LiSc4Ir2 (R-3m) / HSE03 / near-Fermi-level density of states (DOS, window half-width ≈ 0.2 eV): 0.764 states/eV per atom
Si$_{4}$H$_{8}$N$_{2}$S$_{2}$ (C2/c) / r²SCAN+rVV10 / crystal density: 1.603 g/cc / mean nearest-neighbor separation: 1.563 Å / cell length a: 14.90 Å / cell parameter along the b axis: 4.749 Å / c-axis length: 12.73 Å / lattice angle β of the conventional cell: 102.0 degrees
Al$_{5}$Cu$_{4}$Mn (P4/mmm), -1.5% (100) biaxial strain / GAM / magnetic moment per atom: 0.23 μ_B/atom
SnIrCoMg (F$\bar{4}$3m) / optB88-vdW / magnetic moment per atom: 0.10 μ_B/atom